Computed values

| compound | symmetry | experimental value | functional | remark | formation enthalpy [eV per atom] |
|---|---|---|---|---|---|
| YZrAs₂ | R3̄m | - | TM | - | -1.42 |
| LiCd2InTeSe3 | Cm | - | DFT-PBEsol | - | -0.64 |
| TiMoCu | P4/nmm | - | AM05 | doubtful: it includes the strain energy of another functional's geometry | -0.15 |
| Ba4SbTe2I | I4/mmm | - | DFT-PBEsol | - | -1.64 |
| Cs2GeCl2Br2 | I4/mmm | - | DFT-PBEsol | - | -1.53 |
| Au₂Sb | Fm3̄m | - | AM05 | doubtful: it includes the strain energy of another functional's geometry | 0.10 |
| NbWMo₄ | Cmm2 | - | DFT-HSE06 | - | -0.03 |
| Cd₄ZnSeTe₄ | I4̄m2 | - | PBEsol+D3(BJ) | - | -0.31 |
| CaIn₂As₂ | R3̄m | - | WC | - | -0.63 |
| tungstic oxide (WO₃) | P4/nmm | WO3 (monoclinic, P21/c): formation enthalpy = -842.7 kJ/mol, or -2.184 eV/atom (298 K) | r2SCAN+rVV10 | - | -2.32 |
| Sc₂YAl₂N₅ | R3̄m | - | DFT-r2SCAN | - | -1.69 |
| Ti₃Ir₂AuGa₂Al | Amm2 | - | DFT-r2SCAN | - | -0.75 |
| YCu₂Sn | Fm3̄m | - | DFT-r2SCAN | - | -0.38 |
| Mg₂Hg₂ZnS₅ | R3m | - | DFT-PBEsol | - | -0.79 |
| Sr₂MnO₃ | Immm | - | optPBE-vdW | - | -2.61 |
| Fr₂MnI₅Cl | I4mm | - | LAK | doubtful: it includes the strain energy of another functional's geometry | -1.30 |
| Pt2CuAl | Pmmm | - | GAM | - | -0.62 |
| Zr4AgSnC2 | P-6m2 | - | DFT-r2SCAN | - | -0.73 |
| vanadium diantimonide (VSb₂) | I4/mcm | - | MACE-MPA-0 (machine-learned potential) | - | -0.09 |
| K₃LuNb₂O₈ | P3̄m1 | - | SCAN+rVV10 | - | -2.92 |
| HfZr₂TaN₄ | P3m1 | - | DFT-PBEsol | - | -1.71 |
| BaAl2Po4 | I422 | - | r2SCAN+rVV10 | - | -0.78 |
| Al₂C | P6₃/mmc | - | LAK | doubtful: it includes the strain energy of another functional's geometry | -0.05 |
| CaCuC₂ | Amm2 | - | DFT-r2SCAN | - | -0.05 |